According to DFT (r2SCAN), the (110) surface of LiAg2Cd in Fm-3m (6.9 Å film) (remark: doubtful) has a density of states N(E) averaged over approximately EF ± 0.2 eV of 0.356 states/eV per atom.
At the DFT-PBE level, the (100) facet of tetragonal Hf4CN2 in I-4m2, tetragonal (11.3 Å thick film) shows a density of states N(E) averaged over approximately EF ± 0.2 eV of 0.493 states/eV per atom.
According to DFT-PBE, the (100) facet of ZrGa2-type Al2Ti (5.9 Å thick film) has a density of states N(E) averaged over approximately EF ± 0.2 eV of 0.702 states/eV per atom.
According to DFT-PBE, a thin (001)-oriented layer of Pd (around 10 angstroms thick, outermost palladium swapped out for platinum) has a density of states N(E) averaged over approximately EF ± 0.2 eV of 2.159 states/eV per atom.
At the DFT-PBE level, tetragonal FeRuV2 in P4/mmm, tetragonal shows a density of states N(E) averaged over approximately EF ± 0.2 eV of 1.172 states/eV per atom, a mean magnitude of the group velocity on the Fermi surface of 2.290 10⁵ m/s, a spin polarization P close to the Fermi level of 42.38 % and a highest spin magnetic moment among all atomic sites of 1.376 μB.
According to revPBE, tetragonal AlCu in P4/mmm, tetragonal has a density of states N(E) averaged over approximately EF ± 0.2 eV of 0.347 states/eV per atom.
According to DFT-PBEsol, the (10-10) facet of hexagonal PtScMgSi in P6_3mc, hexagonal (11.2 Å thick film) has a density of states N(E) averaged over approximately EF ± 0.2 eV of 0.379 states/eV per atom.
At the rVV10 level, FeB-type HfSi in Pnma, orthorhombic shows a density of states N(E) averaged over approximately EF ± 0.2 eV of 0.221 states/eV per atom.